At the rev-vdW-DF2 level, the decomposition of chemisorbed or physisorbed CH2NC(CH3)NC to surface-bound CHNC(CH3)NC and H on Co/Si-terminated CoSi(100) (remark: this method missed its lab check) shows an intrinsic activation energy of the surface step, from the adsorbed reactant of 0.80 eV.

According to rev-vdW-DF2, the reaction Mo(CH3C(CH2)(CH3)N)((CH3)3CN)* → Mo((CH3)3CN)* + CH3C(CH2)(CH3)N* on Mo(110) (remark: this method missed its lab check; a ligand is bound by another atom than usual; the saddle has no imaginary mode on a rigid slab; the barrier may be too low, as DFT didn't follow the whole path) has an intrinsic activation energy of the surface step, from the adsorbed reactant of 0.92 eV.

At the RPBE//rev-vdW-DF2 level, the HF(a) → F(a) + H(a) dissociation step on the Ir(211) facet shows an intrinsic activation energy of the surface step, from the adsorbed reactant of 0.38 eV and a transition-state energy referenced to the vapor-phase reactant of 0.35 eV.

At the optB88-vdW//rev-vdW-DF2 level, CH3NH2(ads) → CH3NH(ads) + H(ads) on the Ru(0001) surface (remark: the same calculation in rev-vdW-DF2 missed its lab check) shows an intrinsic activation energy of the surface step, from the adsorbed reactant of 1.25 eV and a transition-state energy referenced to the vapor-phase reactant of -0.13 eV.